* wurtzite ZnO (space group P63mc), N on O's site next to a vacancy of Zn, charge -2, spin 1/2, about Cs symmetry, nucleus: Zn with 1 N at 1.91 Å and 3 O at 1.96 to 2.03 Å, 1.91 Å from the atom with the most spin: PBEsol on HSE06 geometries C_Q(⁶⁷Zn) -20.9 MHz, ∫(ρ↑ − ρ↓) dV over the atom's Voronoi cell 0.025 electrons
* InGaZnO4 (space group P2/m), oxygen–indium divacancy (VO–VIn), Ga and Zn ordered in rows, charge 0, spin 1/2, on the In site with 6 O at a mean 2.19 Å and the O site with 3 In and 1 Zn at a mean 2.12 Å, about Cs symmetry, nucleus: Zn with 5 O at 1.97 to 2.20 Å, 2.02 Å from the atom with the most spin: PBEsol on HSE06 geometries C_Q(⁶⁷Zn) -13.1 MHz, ∫(ρ↑ − ρ↓) dV over the atom's Voronoi cell 0.048 electrons
* diamond cubic Si (space group Fd-3m), Zn on Si's site next to interstitial Cu, charge 0, spin 1/2, about Cs symmetry, nucleus: Zn with 4 Si at 2.27 to 2.55 Å and 1 Cu at 2.32 Å, part of the defect, 2.55 Å from the atom with the most spin: r²SCAN on HSE06 geometries (remark: the sign means little, as η is near 1) C_Q(⁶⁷Zn) -34.3 MHz